Simulation summary

Ba2ZrPbO6 (I4/m) was studied in r2SCAN, where its formation energy from the elements equals -2.83 eV atom⁻¹. CrCo₂Cu (R3̄m) was studied in PBE, where its lattice parameter a equals 5.005 angstrom and its c equals 18.40 angstrom.